Computed values

crystal & case & method & Bader partial charge on the reacting Ru atom in the transition-state structure [e] & Bader partial charge on the reacting C atom in the transition-state structure [e] & Bader partial charge on the reacting H atom in the transition-state structure [e] \\
\hline
clean Ru(0001) & reaction HfCp(NMe2)3 → C11H22HfN3* + H* (by C-H scission; HfCp(NMe2)3 = (cyclopentadienyl)tris(dimethylamido)hafnium) at a full inhibitor layer of acetic acid (bound by AcOH → C2H3O2* + ½ H2; 7.6 per nm²), less one molecule per cell,, surface cell area 1.57 nm² & r2SCAN+rVV10 & 0.07 & 0.62 & -0.19 \\